DFT results

## Si–O bond cleavage in SiF3-OSi(OH)3 (a cluster model of SiO2) by HF2⁻ in aqueous solution, no extra explicit waters, [etchant] = 1 mol/L, by an associative mechanism
LC-ωPBE-D3(BJ)/SMD//B3LYP-D4 results
remark: this method missed its lab check; with so few waters the separated reactants lie too high, so the etchant seems too reactive
free energy of the pre-reaction complex with respect to the isolated reactants at 25 °C: -3.4 kJ/mol
first transition-state free energy with respect to infinitely separated reactants (silicon–fluorine bond formation and hydrogen transfer, 25 °C): 9.7 kJ/mol
free-energy difference at 25 °C (first intermediate, an adduct, minus separated reactants): -25.1 kJ/mol
Gibbs free energy of TS2 (Si–F bond formation with H transfer) relative to the separated reactants at 25 °C: 32.7 kJ/mol
Gibbs energy ΔG of the 2nd intermediate (addition complex) relative to the infinitely separated reactants at 25 °C: -37.7 kJ/mol
Gibbs free energy of TS3 (Si-O bond cleavage) relative to the separated reactants at 25 °C: -28.8 kJ/mol

## Si–N bond cleavage in SiF3-N(CH3)SiH3 (a cluster model of SiCN) by OH⁻ in aqueous solution, 3 added explicit waters, c(etchant) = 1 mol/L, along the associative path
LC-ωPBE-D3(BJ)/SMD//B3LYP-D4 results
remark: this method missed its lab check
free energy of the pre-reaction complex with respect to the isolated reactants at 25 °C: 37.2 kJ/mol
first transition-state free energy with respect to infinitely separated reactants (silicon–oxygen bond formation and hydrogen transfer, 25 °C): 42.4 kJ/mol
free-energy difference at 25 °C (first intermediate, an adduct, minus separated reactants): -63.9 kJ/mol
ΔG(separated reactants → TS2) at 25 °C (H transfer): -20.8 kJ/mol
Gibbs energy ΔG of the 2nd intermediate (addition complex) relative to the infinitely separated reactants at 25 °C: -25.6 kJ/mol
ΔG(INT3, adduct) vs. separated reactants at 25 °C: -40.9 kJ/mol

## aqueous acid attack by H3O⁺ on cluster-modeled AlAs (Al(OH)2(H2O)-AsH2) with hydrolytic Al-As bond rupture, hydrolytic pathway, 1 M etchant, 3 added explicit waters
r²SCAN-D4/SMD//B3LYP-D4 results
remark: this method missed its lab check; includes the metal's uptake of water; the metal may hold too few waters
free energy of the pre-reaction complex with respect to the isolated reactants at 25 °C: -19.5 kJ/mol
ΔGTS (relative to separated reactants, Al-As breaking, H transfer, T = 25 °C): 26.5 kJ/mol
G_rel of the product complex (25 °C, reference: infinitely separated reactants): -82.1 kJ/mol

## scission by aqueous HF2⁻ of the W–N bond in a WO2(OH)-NHWO2OH cluster modeling the oxidized surface of tungsten nitride, 3 additional explicit H₂O, etchant at 1 mol L⁻¹, path starting with binding of the new group at the metal center
ωB97M-V/SMD//B3LYP-D4 results
remark: this method missed its lab check; includes the metal's uptake of water; the metal may hold too few waters; forms with a further bridge, which can be much lower, were left out
free energy of the pre-reaction complex with respect to the isolated reactants at 25 °C: -57.6 kJ/mol
first transition-state free energy with respect to infinitely separated reactants (tungsten–fluorine bond formation and hydrogen transfer, 25 °C): -38.0 kJ/mol
relative free energy of the pre-cleavage intermediate carrying a new non-aqua ligand on the metal (25 °C, sum of isolated reactants set to zero): -92.5 kJ/mol
Gibbs energy at 25 °C of the second transition state, where the tungsten–nitrogen bond breaks, referenced to infinitely separated reactants: -60.3 kJ/mol
G_rel of the product complex (25 °C, reference: infinitely separated reactants): -166.6 kJ/mol